Calculated properties

| Crystal | Space group | Case | Functional | Remark | Result |
|---|---|---|---|---|---|
| monoclinic HfO2 | P21/c | Ta_{i} center, spin magnetic moments of 0 and 1 μB in charge states +3 and +2, respectively | DD-r²SCAN | the spin is unsure; a lower electronic state was found; such values missed their lab check | 0 K emission peak width (FWHM) for capture of a CBM electron by the +3 charge state 0.48 eV |
| Si | - | Pt_{Si}–H_{i} complex, spin magnetic moments of 1 and 0 μB in charge states 0 and -1, respectively | HSE | the spin is unsure; such values missed their lab check | photoluminescence linewidth at 0 K for recombination of a valence-band hole with the defect in charge state -1 0.10 eV |
| monoclinic ZrO2 | P21/c | Ru_{Zr} center, spin magnetic moments of 0 and 1 μB in charge states -2 and -3, respectively | r²SCAN | a lower electronic state was found; one charge is never the lowest (negative U); one vibration describes it poorly; one charge would lose its carrier to a band; the host also self-traps holes; such values missed their lab check | photoluminescence linewidth at 0 K for recombination of a valence-band hole with the defect in charge state -3 0.44 eV |
| GaN | - | Pd_{Ga} center, spin magnetic moments of 2 and 1 μB in charge states -1 and -2, respectively | HISS | such values missed their lab check | photoluminescence linewidth at 0 K for recombination of a valence-band hole with the defect in charge state -2 0.44 eV |
| 4H-SiC | P63mc | C_{i} center, spin magnetic moments of 1 and 2 μB in charge states +1 and 0, respectively | r²SCAN | the spin is unsure; such values missed their lab check | 0 K emission peak width (FWHM) for capture of a CBM electron by the +1 charge state 0.43 eV; photoluminescence linewidth at 0 K for recombination of a valence-band hole with the defect in charge state 0 0.41 eV |
| InGaZnO4 | P2/m | vacancy of Ga next to a vacancy of O, with its cations ordered, on the O site with 2 Ga + 2 Zn neighbours at a mean 1.99 Å, net spin 1 μB at charge 0 and 0 μB at charge -1 | DD-r²SCAN | such values missed their lab check | 0 K emission peak width (FWHM) for capture of a CBM electron by the 0 charge state 0.51 eV; photoluminescence linewidth at 0 K for recombination of a valence-band hole with the defect in charge state -1 0.39 eV |
| β-Si3N4 | - | Os_{Si} center, spin magnetic moments of 1 and 2 μB in charge states -3 and -4, respectively | r²SCAN | one charge is never the lowest (negative U); the spin is unsure; an unsure charge correction; such values missed their lab check | photoluminescence linewidth at 0 K for recombination of a valence-band hole with the defect in charge state -4 0.53 eV |
| β-Ga2O3 | - | Li_{Ga} center, Ga site surrounded by 6 O atoms averaging 2.00 Å away, m_tot(q = -1) = 1 μB, m_tot(q = -2) = 0 μB, q = -1 not in its ground-state configuration | HSE | the host also self-traps holes; such values missed their lab check | photoluminescence linewidth at 0 K for recombination of a valence-band hole with the defect in charge state -2 0.40 eV |
| GaAs | - | Ru_{Ga} center, spin magnetic moments of 1 and 2 μB in charge states 0 and -1, respectively | DD-r²SCAN | the spin is unsure; such values missed their lab check | photoluminescence linewidth at 0 K for recombination of a valence-band hole with the defect in charge state -1 0.12 eV |
| quartz (SiO2) | P3221 | As_{Si}–v_{O} complex, M_tot = 1 μ_B at q = +2, M_tot = 0 μ_B at q = +1, metastable state at q = +2 | HISS | such values missed their lab check | 0 K emission peak width (FWHM) for capture of a CBM electron by the +2 charge state 0.71 eV |
| zinc-blende SiGe | F-43m | Ta on Si's site, an ordered alloy, net spin 1 μB at charge 0 and 2 μB at charge -1 | HISS | such values missed their lab check | 0 K emission peak width (FWHM) for capture of a CBM electron by the 0 charge state 0.06 eV; photoluminescence linewidth at 0 K for recombination of a valence-band hole with the defect in charge state -1 0.06 eV |
| AlN | - | Ru_{Al} center, spin magnetic moments of 1 and 0 μB in charge states +2 and +1, respectively | HISS | such values missed their lab check | 0 K emission peak width (FWHM) for capture of a CBM electron by the +2 charge state 0.56 eV |